| formula | space group | functional | computed band gap with spin-orbit coupling [eV] |
|---|---|---|---|
| Cs₃In₂Cl₇ | I4/mmm | HSE06 | 0.00 |